First-principles data

Task: estimate the r²SCAN result for a crystal of WS2 grown at anion share 0.1 and a temperature of 900 °C, with tantalum doping of 10^18.35 per cm³ (remark: an upper limit).
Answer: log₁₀ of the concentration of compensating charges in cm⁻³ 12